{"formula": "amorphous Si-doped Nb2O5 (7 cation % Si)", "xc": "r²SCAN+rVV10", "remark": "a learned potential made the glass", "isochoric specific heat capacity from harmonic phonons at 500 K [J/(g K)]": 0.591, "isochoric specific heat capacity from harmonic phonons at 600 K [J/(g K)]": 0.614}
{"formula": "amorphous As13Se48Te39", "xc": "r²SCAN+rVV10", "remark": "a learned potential made the glass", "isochoric specific heat capacity from harmonic phonons at 100 K [J/(g K)]": 0.199, "isochoric specific heat capacity from harmonic phonons at 150 K [J/(g K)]": 0.226, "isochoric specific heat capacity from harmonic phonons at 200 K [J/(g K)]": 0.238, "isochoric specific heat capacity from harmonic phonons at 250 K [J/(g K)]": 0.244, "isochoric specific heat capacity from harmonic phonons at 300 K [J/(g K)]": 0.247, "isochoric specific heat capacity from harmonic phonons at 400 K [J/(g K)]": 0.251}
{"formula": "amorphous Bi63Al24Zn13 oxide", "xc": "r²SCAN+rVV10", "remark": "a learned potential made the glass", "isochoric specific heat capacity from harmonic phonons at 500 K [J/(g K)]": 0.326, "isochoric specific heat capacity from harmonic phonons at 600 K [J/(g K)]": 0.335}
{"formula": "amorphous Zr37La36Hf27 oxynitride with 30% N", "xc": "r²SCAN+rVV10", "remark": "a learned potential made the glass", "isochoric specific heat capacity from harmonic phonons at 500 K [J/(g K)]": 0.375, "isochoric specific heat capacity from harmonic phonons at 600 K [J/(g K)]": 0.386}
{"formula": "amorphous zirconium-lanthanum-tantalum-copper alloy (51 at.% Zr, 20 at.% La, 19 at.% Ta and 10 at.% Cu)", "xc": "r2SCAN", "remark": "a learned potential made the glass; the alloy has partly unmixed", "isochoric specific heat capacity from harmonic phonons at 100 K [J/(g K)]": 0.172, "isochoric specific heat capacity from harmonic phonons at 150 K [J/(g K)]": 0.194, "isochoric specific heat capacity from harmonic phonons at 200 K [J/(g K)]": 0.203, "isochoric specific heat capacity from harmonic phonons at 250 K [J/(g K)]": 0.208, "isochoric specific heat capacity from harmonic phonons at 300 K [J/(g K)]": 0.210, "isochoric specific heat capacity from harmonic phonons at 400 K [J/(g K)]": 0.213}
{"formula": "a-Sn-In-Si-O (cation ratio Sn:In:Si = 38:32:30)", "xc": "r²SCAN+rVV10", "remark": "a learned potential made the glass", "isochoric specific heat capacity from harmonic phonons at 500 K [J/(g K)]": 0.509, "isochoric specific heat capacity from harmonic phonons at 600 K [J/(g K)]": 0.531}
{"formula": "amorphous germanium-silicon-tellurium-selenium (25 at.% Ge, 6 at.% Si, 41 at.% Te and 28 at.% Se)", "xc": "r²SCAN+rVV10", "remark": "a learned potential made the glass", "isochoric specific heat capacity from harmonic phonons at 100 K [J/(g K)]": 0.191, "isochoric specific heat capacity from harmonic phonons at 150 K [J/(g K)]": 0.222, "isochoric specific heat capacity from harmonic phonons at 200 K [J/(g K)]": 0.237, "isochoric specific heat capacity from harmonic phonons at 250 K [J/(g K)]": 0.246, "isochoric specific heat capacity from harmonic phonons at 300 K [J/(g K)]": 0.251, "isochoric specific heat capacity from harmonic phonons at 400 K [J/(g K)]": 0.257}
{"formula": "a-Zn-Ga-W-O (cation ratio Zn:Ga:W = 58:22:20)", "xc": "r²SCAN+rVV10", "remark": "a learned potential made the glass", "isochoric specific heat capacity from harmonic phonons at 100 K [J/(g K)]": 0.202, "isochoric specific heat capacity from harmonic phonons at 150 K [J/(g K)]": 0.281, "isochoric specific heat capacity from harmonic phonons at 200 K [J/(g K)]": 0.341, "isochoric specific heat capacity from harmonic phonons at 250 K [J/(g K)]": 0.385, "isochoric specific heat capacity from harmonic phonons at 300 K [J/(g K)]": 0.418, "isochoric specific heat capacity from harmonic phonons at 400 K [J/(g K)]": 0.462}
{"formula": "a-Si:H (50 at.% H, density 2.073 g/cm³)", "xc": "r²SCAN+rVV10", "remark": "a learned potential made the glass", "isochoric specific heat capacity from harmonic phonons at 500 K [J/(g K)]": 1.23, "isochoric specific heat capacity from harmonic phonons at 600 K [J/(g K)]": 1.31}
{"formula": "a-ITO (Sn:In = 57:43)", "xc": "r²SCAN+rVV10", "remark": "a learned potential made the glass", "isochoric specific heat capacity from harmonic phonons at 500 K [J/(g K)]": 0.429, "isochoric specific heat capacity from harmonic phonons at 600 K [J/(g K)]": 0.442}
{"formula": "a-Zr-Ta-Al-Hf-O (cation ratio Zr:Ta:Al:Hf = 32:27:26:15)", "xc": "r²SCAN+rVV10", "remark": "a learned potential made the glass", "isochoric specific heat capacity from harmonic phonons at 500 K [J/(g K)]": 0.456, "isochoric specific heat capacity from harmonic phonons at 600 K [J/(g K)]": 0.474}
{"formula": "amorphous C63H22Si8N7 at 1.987 g/cm³", "xc": "r²SCAN+rVV10", "remark": "a learned potential made the glass", "isochoric specific heat capacity from harmonic phonons at 100 K [J/(g K)]": 0.207, "isochoric specific heat capacity from harmonic phonons at 150 K [J/(g K)]": 0.375, "isochoric specific heat capacity from harmonic phonons at 200 K [J/(g K)]": 0.544, "isochoric specific heat capacity from harmonic phonons at 250 K [J/(g K)]": 0.709, "isochoric specific heat capacity from harmonic phonons at 300 K [J/(g K)]": 0.865, "isochoric specific heat capacity from harmonic phonons at 400 K [J/(g K)]": 1.14}
{"formula": "a-(Al0.92Sc0.08)2O3", "xc": "r²SCAN+rVV10", "remark": "a learned potential made the glass", "isochoric specific heat capacity from harmonic phonons at 100 K [J/(g K)]": 0.220, "isochoric specific heat capacity from harmonic phonons at 150 K [J/(g K)]": 0.392, "isochoric specific heat capacity from harmonic phonons at 200 K [J/(g K)]": 0.545, "isochoric specific heat capacity from harmonic phonons at 250 K [J/(g K)]": 0.672, "isochoric specific heat capacity from harmonic phonons at 300 K [J/(g K)]": 0.772, "isochoric specific heat capacity from harmonic phonons at 400 K [J/(g K)]": 0.910}
{"formula": "a-Zr-La-Te-O (cation ratio Zr:La:Te = 35:13:52)", "xc": "r²SCAN+rVV10", "remark": "a learned potential made the glass", "isochoric specific heat capacity from harmonic phonons at 500 K [J/(g K)]": 0.449, "isochoric specific heat capacity from harmonic phonons at 600 K [J/(g K)]": 0.462}
{"formula": "a-Si31.2Ca6O51.5N11.3", "xc": "r²SCAN+rVV10", "remark": "a learned potential made the glass", "isochoric specific heat capacity from harmonic phonons at 100 K [J/(g K)]": 0.253, "isochoric specific heat capacity from harmonic phonons at 150 K [J/(g K)]": 0.403, "isochoric specific heat capacity from harmonic phonons at 200 K [J/(g K)]": 0.529, "isochoric specific heat capacity from harmonic phonons at 250 K [J/(g K)]": 0.635, "isochoric specific heat capacity from harmonic phonons at 300 K [J/(g K)]": 0.723, "isochoric specific heat capacity from harmonic phonons at 400 K [J/(g K)]": 0.855}
{"formula": "a-Al-Y-Si-O (cation ratio Al:Y:Si = 45:30:25)", "xc": "r²SCAN+rVV10", "remark": "a learned potential made the glass", "isochoric specific heat capacity from harmonic phonons at 100 K [J/(g K)]": 0.220, "isochoric specific heat capacity from harmonic phonons at 150 K [J/(g K)]": 0.350, "isochoric specific heat capacity from harmonic phonons at 200 K [J/(g K)]": 0.458, "isochoric specific heat capacity from harmonic phonons at 250 K [J/(g K)]": 0.543, "isochoric specific heat capacity from harmonic phonons at 300 K [J/(g K)]": 0.611, "isochoric specific heat capacity from harmonic phonons at 400 K [J/(g K)]": 0.706}
{"formula": "amorphous germanium-silicon-tellurium-selenium (23 at.% Ge, 5 at.% Si, 62 at.% Te and 10 at.% Se)", "xc": "r²SCAN+rVV10", "remark": "a learned potential made the glass", "isochoric specific heat capacity from harmonic phonons at 100 K [J/(g K)]": 0.180, "isochoric specific heat capacity from harmonic phonons at 150 K [J/(g K)]": 0.205, "isochoric specific heat capacity from harmonic phonons at 200 K [J/(g K)]": 0.217, "isochoric specific heat capacity from harmonic phonons at 250 K [J/(g K)]": 0.224, "isochoric specific heat capacity from harmonic phonons at 300 K [J/(g K)]": 0.228, "isochoric specific heat capacity from harmonic phonons at 400 K [J/(g K)]": 0.232}
{"formula": "a-Si:H (8 at.% H, density 2.391 g/cm³)", "xc": "r²SCAN+rVV10", "remark": "a learned potential made the glass", "isochoric specific heat capacity from harmonic phonons at 500 K [J/(g K)]": 0.855, "isochoric specific heat capacity from harmonic phonons at 600 K [J/(g K)]": 0.881}
{"formula": "amorphous germanium-tellurium (36 at.% Ge and 64 at.% Te)", "xc": "r²SCAN+rVV10", "remark": "a learned potential made the glass", "isochoric specific heat capacity from harmonic phonons at 100 K [J/(g K)]": 0.183, "isochoric specific heat capacity from harmonic phonons at 150 K [J/(g K)]": 0.206, "isochoric specific heat capacity from harmonic phonons at 200 K [J/(g K)]": 0.216, "isochoric specific heat capacity from harmonic phonons at 250 K [J/(g K)]": 0.221, "isochoric specific heat capacity from harmonic phonons at 300 K [J/(g K)]": 0.224, "isochoric specific heat capacity from harmonic phonons at 400 K [J/(g K)]": 0.227}
{"formula": "amorphous gallium-germanium-selenium (26 at.% Ga, 25 at.% Ge and 49 at.% Se)", "xc": "r²SCAN+rVV10", "remark": "a learned potential made the glass", "isochoric specific heat capacity from harmonic phonons at 100 K [J/(g K)]": 0.226, "isochoric specific heat capacity from harmonic phonons at 150 K [J/(g K)]": 0.274, "isochoric specific heat capacity from harmonic phonons at 200 K [J/(g K)]": 0.296, "isochoric specific heat capacity from harmonic phonons at 250 K [J/(g K)]": 0.308, "isochoric specific heat capacity from harmonic phonons at 300 K [J/(g K)]": 0.315, "isochoric specific heat capacity from harmonic phonons at 400 K [J/(g K)]": 0.323}
{"formula": "amorphous Sb47Ge23Te30", "xc": "r²SCAN+rVV10", "remark": "a learned potential made the glass", "isochoric specific heat capacity from harmonic phonons at 500 K [J/(g K)]": 0.220, "isochoric specific heat capacity from harmonic phonons at 600 K [J/(g K)]": 0.221}
{"formula": "amorphous titanium-tungsten-cobalt-molybdenum alloy (61 at.% Ti, 18 at.% W, 15 at.% Co and 6 at.% Mo)", "xc": "r2SCAN", "remark": "a learned potential made the glass; some cells are partly ordered", "isochoric specific heat capacity from harmonic phonons at 500 K [J/(g K)]": 0.315, "isochoric specific heat capacity from harmonic phonons at 600 K [J/(g K)]": 0.317}
{"formula": "a-(La0.77Lu0.23)2O3", "xc": "r²SCAN+rVV10", "remark": "a learned potential made the glass", "isochoric specific heat capacity from harmonic phonons at 500 K [J/(g K)]": 0.343, "isochoric specific heat capacity from harmonic phonons at 600 K [J/(g K)]": 0.349}
{"formula": "amorphous iron-cobalt-hafnium alloy (52 at.% Fe, 30 at.% Co and 18 at.% Hf)", "xc": "r2SCAN", "remark": "a learned potential made the glass", "isochoric specific heat capacity from harmonic phonons at 100 K [J/(g K)]": 0.188, "isochoric specific heat capacity from harmonic phonons at 150 K [J/(g K)]": 0.244, "isochoric specific heat capacity from harmonic phonons at 200 K [J/(g K)]": 0.271, "isochoric specific heat capacity from harmonic phonons at 250 K [J/(g K)]": 0.286, "isochoric specific heat capacity from harmonic phonons at 300 K [J/(g K)]": 0.295, "isochoric specific heat capacity from harmonic phonons at 400 K [J/(g K)]": 0.304}